Computed values

Formula  Space group  Case  Functional  Remark  ⁵⁵Mn isotropic hyperfine coupling constant [MHz]  Axial hyperfine constant b(⁵⁵Mn) (A∥ = A_iso + 2b) [MHz]
diamond-cubic Ge  Fd-3m, cubic  Mn substitutional, at the measured lattice, charge -1, spin 2, about Cs symmetry, nucleus: Mn with 4 Ge at 2.46 to 2.50 Å, part of the defect and with the most spin  r²SCAN on HSE06 geometries  transition-metal guests' couplings missed their lab check; the orbital term is left out, and may be large  10.3  -8.46
alpha-GaN  -  Mn-H pair (Mn_Ga–H_i), charge +1, spin 2, about Cs symmetry, nucleus: Mn with 4 N at 1.89 to 2.43 Å, 1 H at 1.94 Å and 2 Ga at 2.72 Å, part of the defect and with the most spin  PBEsol on HSE06 geometries  transition-metal guests' couplings missed their lab check; the orbital term is left out, and may be large  51.5  21.1
zinc-blende SiGe  F-43m  interstitial Mn, an ordered alloy, charge 0, spin 3/2, about C3v symmetry, nucleus: Mn with 4 Si at 2.43 to 2.53 Å and 6 Ge at 2.77 to 2.86 Å, part of the defect and with the most spin  PBEsol on HSE06 geometries  transition-metal guests' couplings missed their lab check; the ground state is unsure; the orbital term is left out, and may be large  -99.4  11.7
alpha-Al2O3  -  Mn-for-Al substitution, charge -1, spin 5/2, about C3 symmetry, nucleus: Mn with 6 O at 1.99 to 2.21 Å, part of the defect and with the most spin  HSE06  transition-metal guests' couplings missed their lab check; the orbital term is left out, and may be large  -147  -1.26